First-principles data

crystal & space group & system & theory & remark & result & experimental value \\
\hline
Lu$_2$AlGaW$_2$O$_{12}$ & P-3, no. 147 & - & r2SCAN+D3(BJ)-ATM & doubtful & hole mass (harmonic mean over directions) 2.225 m_e & - \\
GeSe2 & I-42d & - & HSE06 & - & computed smallest direct gap 2.788 eV & GeSe2 (P21/c): band gap 2.5 eV (crystalline) \\
MoSiGe & P3$_2$12, no. 153 & (0001) in-plane biaxial strain of -0.75% & r2SCAN+D3(BJ)-ATM & - & energy relative to the unstrained cell 1.961 meV/atom; mean in-plane stress, positive in tension -3.037 GPa & - \\
PbO2 & I4/m & -4.5% uniaxial strain along [110], other dimensions held & r2SCAN & - & energy relative to the unstrained cell 9.693 meV/atom; uniaxial stress, positive in tension -3.926 GPa & - \\
In$_4$AlP$_5$ & Imm2, no. 44 & - & PET-MAD-S 1.6 (machine-learned potential) & - & shear modulus (Hill average) 33.18 GPa; Young's modulus (Hill average) 85.40 GPa; Poisson's ratio (Hill average) 0.287; Vickers hardness (empirical estimate) 5.010 GPa; longitudinal speed of sound in a polycrystal 5.064 km/s; transverse speed of sound in a polycrystal 2.767 km/s & - \\
InAl$_4$Sb$_5$ & I-4, no. 82 & - & LDA & - & hole mass (harmonic mean over directions) 0.150 m_e & - \\
CaAg$_3$Ga$_2$ & Cmmm, no. 65 & (001) in-plane biaxial strain of +1% & r2SCAN & - & longest distance from Ag to its first shell of neighbours 3.496 Å; strain normal to the (001) plane -0.665 % & - \\
MgNiPdAl & I4/mmm, no. 139 & - & WC & doubtful: it includes the strain energy of another functional's geometry & energy of mixing from MgNi2Al and MgPd2Al in the P4/mmm structure 22.16 meV/atom & - \\